Task: estimate the DFT (PBEsol) result for trigonal Mn2Al2Si [P-3m1].
Answer: S-wave velocity of the polycrystalline material 3.771 km/s and elastic-constant Debye temperature T_D 522.3 K

Task: estimate the DFT (PBEsol) result for orthorhombic CsAuHgSe2 [Cmme].
Answer: S-wave velocity of the polycrystalline material 0.928 km/s and elastic-constant Debye temperature T_D 99.21 K

Task: estimate the DFT (r2SCAN) result for orthorhombic BeCd3SeTe3 [Amm2].
Answer: S-wave velocity of the polycrystalline material 1.803 km/s and elastic-constant Debye temperature T_D 193.2 K

Task: estimate the DFT (r2SCAN) result for orthorhombic Y2S2Se [Immm].
Answer: S-wave velocity of the polycrystalline material 2.696 km/s and elastic-constant Debye temperature T_D 296.0 K

Q: What does DFT (PBEsol) give for Pd5Ni [P-62m]?
A: The S-wave velocity of the polycrystalline material is 2.166 km/s and the elastic-constant Debye temperature T_D is 301.5 K.

Q: What does SevenNet-0 (machine-learned potential) give for TiNbAlC [P-6m2]?
A: The S-wave velocity of the polycrystalline material is 3.292 km/s and the elastic-constant Debye temperature T_D is 451.9 K.

Task: estimate the DFT (PBEsol) result for tetragonal Fe2RhCo2NiGa2 [P-4m2].
Answer: S-wave velocity of the polycrystalline material 2.326 km/s and elastic-constant Debye temperature T_D 343.4 K

Task: estimate the DFT (PBEsol) result for rhombohedral Mn2V3GaS8 [R-3m] (remark: not the ground state).
Answer: S-wave velocity of the polycrystalline material 1.595 km/s and elastic-constant Debye temperature T_D 206.5 K

Q: What does DFT (PBEsol) give for MgSc2Se2S2 [C2]?
A: The S-wave velocity of the polycrystalline material is 1.590 km/s and the elastic-constant Debye temperature T_D is 178.1 K.

Task: estimate the DFT (PBEsol) result for trigonal IrNi3Cu2 [P-3m1].
Answer: S-wave velocity of the polycrystalline material 2.790 km/s and elastic-constant Debye temperature T_D 413.8 K

Q: What does MACE-MPA-0 (machine-learned potential) give for trigonal SrRuFeO6 [P-31c]?
A: The S-wave velocity of the polycrystalline material is 2.566 km/s and the elastic-constant Debye temperature T_D is 353.3 K.

Task: estimate the DFT (r2SCAN) result for Ti2WMoCo8 [P3m1] (remark: doubtful).
Answer: S-wave velocity of the polycrystalline material 2.877 km/s and elastic-constant Debye temperature T_D 415.8 K